Computed values

CaRh4P3 (#123), Fe incorporated on the Rh sublattice (FeRh), 1 out of 16
functional: r²SCAN
lattice parameter a: 3.949 Å
unit-cell edge length c: 7.627 Å
avg. dopant–NN distance (4 neighbors): 2.263 Å
relative change in mean atomic volume: -0.628 %

Na2TiO3 (#15), (0 0 1) face, film 7.5 angstroms in thickness
functional: HSE06
theoretical bandgap energy: 4.85 eV

Mg6VCrO8 (#123), neutral O vacancy (Vac_{O}) (next to 2 Cr and 4 Mg), cell size N_atoms = 32
functional: r²SCAN+rVV10
DOS within ~0.4 eV of EF: 0.046 states/eV per atom
spin polarization near the Fermi level: 95.44 %
net magnetic moment of the simulation cell (spin only): 2 Bohr magnetons
largest atomic spin magnetic moment: 3.322 Bohr magnetons

Cu3Si (tricopper silicide) (#59), Ag incorporated on the Cu sublattice (AgCu) (site 1 of 2), 1 out of 24
functional: vdW-DF2
DOS within ~0.4 eV of EF: 0.260 states/eV per atom

Mg4Ga2N (I41/amd), (110) surface, 6.0 Å film
functional: HSE12
WF: 3.40 eV

In2Al2NP3 (#156), (11-20) face, film 5.8 angstroms in thickness
functional: r²SCAN
average nearest-neighbor distance: 2.252 Å
geometric slab thickness excluding atomic radii: 4.636 Å
shortest interatomic contact: 2.064 Å

CaMgAu2 (#166)
functional: r²SCAN
theoretical bandgap energy: 0.00 eV

Mg3Zr4 (P63/m), (0001) surface, 7.5 Å film
functional: HSE03
DOS within ~0.2 eV of EF: 0.883 states/eV per atom

Sc3S2 (#166), (11-20) face, film 7.1 angstroms in thickness
functional: HSE06
remark: doubtful: it includes the strain energy of another functional's geometry
surface energy per unit area: 1.18 J/m^2

Y4Ir4Ga (#12), neutral Y vacancy (VY) (6-fold site), cell size N_atoms = 27
functional: HSE06
DOS within ~0.4 eV of EF: 0.400 states/eV per atom

Cu2GeS3 (copper germanium sulphide) (#44), Sb incorporated on the S sublattice (SbS) (next to 3 Cu and 1 Ge), 1 out of 15
functional: SevenNet-0 (machine-learned potential)
ΔE_sub: 1.42 eV

NbMo2RuN4 (#156), neutral Nb vacancy (VNb), cell size N_atoms = 32
functional: r²SCAN
DOS within ~0.4 eV of EF: 0.505 states/eV per atom

Fe6Ga (#166)
functional: PBEsol+DMFT
maximum long-time d-shell magnetic moment in the paramagnetic phase: 2.205 Bohr magnetons
maximum instantaneous local moment of a d shell: 2.554 Bohr magnetons

V2WSi6 (#21)
functional: MACE-MPA-0 (machine-learned potential)
remark: without LO-TO splitting
highest optical phonon frequency at Γ: 423 cm⁻¹

YbPd2Si (#62)
functional: PET-OMat-S (machine-learned potential)
formation enthalpy: -1.00 eV atom⁻¹

TiRh3 (#221), Re incorporated on the Ti sublattice (ReTi), 1 out of 8
functional: r²SCAN
DOS within ~0.4 eV of EF: 0.707 states/eV per atom